crystal  functional  remark  result
dissociation of adsorbed CCHCHCHC into adsorbed CCHCCHC and H on Ru(0001)  harmonic transition-state theory on r2SCAN+rVV10//rev-vdW-DF2  the same calculation in rev-vdW-DF2 missed its lab check on barriers  log10 of the forward rate constant in s⁻¹ (200 °C) 2.3; log10 of the forward rate constant in s⁻¹ (300 °C) 4.2; log10 of the forward rate constant in s⁻¹ (400 °C) 5.6; log10 of the backward rate constant in s⁻¹ (300 °C, per site at unit coverages) 7.7
reaction Mo(N(CH3)2)* + O* → Mo(CH3NCH2)* + OH* on Mo(110)  harmonic transition-state theory on optB88-vdW//rev-vdW-DF2  the same calculation in rev-vdW-DF2 missed its lab check on barriers  log10 of the forward rate constant in s⁻¹ (200 °C, per site at unit coverages) -3.1; log10 of the forward rate constant in s⁻¹ (300 °C, per site at unit coverages) -0.4; log10 of the forward rate constant in s⁻¹ (400 °C, per site at unit coverages) 1.5; log10 of the backward rate constant in s⁻¹ (300 °C, per site at unit coverages) 3.8